| crystal | space group | case | theory | result | measured |
|---|---|---|---|---|---|
| Sn4P3 | R-3m | +1.5% uniaxial strain along [11-20] | GGA-PBE | length of lattice vector a 4.012 angstrom; c-axis lattice parameter 35.89 angstrom; crystallographic density D$_x$ 5.599 g/cm³; nearest-neighbor distance averaged over all atoms 2.732 angstrom; min. Sn–1NN distance 2.685 angstrom; longest Sn bond length in the first coordination shell 2.988 angstrom | unstrained Sn4P3 (As3Sn4 type, R-3m): density = 5.87 g/cm³ (X-ray diffraction); unstrained Sn4P3 (Bi3Se4 type, R-3m): a = 3.968 Å (XRD) |
| tetragonal LaPdInO$_4$ | I4mm, no. 107 | at a pressure of 16 GPa | GGA-PBE | length of lattice vector a 3.904 angstrom; c-axis lattice parameter 11.49 angstrom; crystallographic density D$_x$ 8.047 g/cm³; nearest-neighbor distance averaged over all atoms 2.119 angstrom; min. In–1NN distance 2.188 angstrom; longest In bond length in the first coordination shell 2.188 angstrom | - |